Calculated properties

r2SCAN meta-GGA run on olivine-type GdGeNaO₄ finished: formation energy per atom = -2.63 eV/atom
r²SCAN+rVV10, from the optical spectrum run on P₂Rh₅Sc₂ [P4/mmm] finished: conduction-electron plasma energy = 3.61 eV